Computed values

Within r²SCAN, Cr3SnO8 (space group P2) is found to have a reflectance at 589 nm of 16.42 %, a refractive index at 589 nm of 2.072, an extinction coefficient at 589 nm of 0.692, a refractive index at 193 nm of 1.882 and an extinction coefficient at 193 nm of 1.597. Within SevenNet-l3i5 (machine-learned potential), Ti5Co4Ag (space group P4/mmm) is found to have a lowest optical phonon at the zone centre (negative if imaginary) of 40.21 cm⁻¹. Within LDA, In2Si5 (space group R-3m) is found to have a volume of 18.6 Å³ per atom. La4Al2O (space group I4/mmm) was studied in r²SCAN, where its energy of formation equals -1.05 eV per atom. Within PBEsol, Pt3AuBi8 (space group R-3) is found to have an energy of formation of -0.19 eV per atom. YbFe2O4 (space group C2/m) was studied in r²SCAN, where its energy of formation equals -2.28 eV per atom. Within PBEsol, Zr5VC6 (space group C2/m) (-2.25% biaxial strain in the (001) plane, other dimensions held) is found to have a density of states within about 0.4 eV of the Fermi level of 0.271 states/eV per atom, an energy relative to the unstrained cell of 24.87 meV/atom and a mean in-plane stress, positive in tension of -14.72 GPa. α-Sr2VO4 (space group I4/mmm) was studied in LAK, where its density of states within about 0.2 eV of the Fermi level equals 0.275 states/eV per atom, its spin polarisation near the Fermi level equals 99.57 % and its largest spin moment on one atom equals 1.007 μB. ordered Mg0.75Hg0.25S0.75Se0.25 (space group Amm2) was studied in PBEsol, where its transverse speed of sound in a polycrystal equals 2.064 km/s and its elastic Debye temperature equals 239.6 K. ordered Sr0.5Ca0.5Sn0.5Ge0.5Se2 (space group P-1) was studied in HISS (remark: doubtful: it includes the strain energy of another functional's geometry), where its energy relative to the P2/m order equals -27.45 meV/atom. Within PBEsol, Na2CaSiSe4 (space group I-42m) is found to have a hole mass (harmonic mean over directions) of 0.840 m_e. GaAl2P3 (space group P3m1) (+1.6% uniaxial strain along [0001], other dimensions held) was studied in GW (G0W0@PBE), where its calculated band gap equals 2.20 eV.